Computed values

initially clean ZrN(100) after adsorption of 2.4 F atoms per nm², reaction HF(g) → F(surface) + 1/2 H2(g), cell area 0.84 nm² | rev-vdW-DF2//r²SCAN+rVV10 (remark: not checked against measurements) | mean reaction energy between zero coverage and this coverage -2.18 eV